Simulation summary

crystal	system	theory	out-of-plane distance from the center plane of the sheet [angstrom]	Q<sub>B</sub>(Ti) [e]	site-projected moment of Ti (Hirshfeld scheme) [μ_B]	net magnetic moment (spin) [μ_B]	r<sub>min</sub>(Ti–C) [angstrom]	deformation energy of the sheet [eV]
one Ti atom on free-standing graphene with a divacancy	at the transition state for passing through	r2SCAN+rVV10	0.12	1.94	0.00	0	1.92	3.31